Within r2SCAN meta-GGA, RuDySr2O6 in P21/c is found to have a calculated density of 6.49 g/cm3 and an E_compound − E_competing phases of -26 meV atom⁻¹.
Within r2SCAN+rVV10, VTl3Se4 in I-43m is found to have a calculated density of 7.05 g/cm3, an E_compound − E_competing phases of -47 meV atom⁻¹ and a cohesive energy per atom of 3.48 eV/atom.
Pd48SiP15 in Cm was studied in r2SCAN meta-GGA, where its calculated density equals 9.92 g/cm3, its E_compound − E_competing phases equals -1 meV atom⁻¹, its cohesive energy per atom equals 4.46 eV/atom and its DOS at EF equals 0.32 per eV per atom.
Within r2SCANh, Sn4GaCd8NbGe2P16 in I-4 (NM calculation) is found to have a calculated density of 4.69 g/cm3.
Sn2Be2SbP3 in C2 was studied in r2SCAN meta-GGA, where its calculated density equals 4.49 g/cm3, its E_compound − E_competing phases equals 52 meV atom⁻¹ and its cohesive energy per atom equals 3.54 eV/atom.
Bi3Ba7O2 in I4/mmm was studied in r2SCAN meta-GGA, where its calculated density equals 6.30 g/cm3, its E_compound − E_competing phases equals 28 meV atom⁻¹, its cohesive energy per atom equals 3.93 eV/atom and its DOS at EF equals 0.38 per eV per atom.
Zr4FeN2 in Cmcm was studied in r2SCAN meta-GGA, where its calculated density equals 7.03 g/cm3, its E_compound − E_competing phases equals 46 meV atom⁻¹, its cohesive energy per atom equals 6.45 eV/atom and its DOS at EF equals 0.41 per eV per atom.
Ga4Ni36B32S in Pm (NM calculation) was studied in r2SCAN meta-GGA, where its calculated density equals 7.35 g/cm3, its cohesive energy per atom equals 5.40 eV/atom and its DOS at EF equals 0.309 per eV per atom.